First-principles data

compound, symmetry, functional, static dielectric constant for point-charge screening
NaLiCO3, "C2/m, no. 12", DFT-r2SCAN, 9.5